amorphous InGaZnO4 (cooled at 3 K/ps), O atom (bonded to 2 In and 1 Ga at 1.90 to 2.13 Å), defect-free, quenched sample 4 by HSE06 on r²SCAN geometries (remark: such values missed their lab check; a learned potential made the glass) -> ¹⁷O quadrupolar coupling constant C_Q 5.93 MHz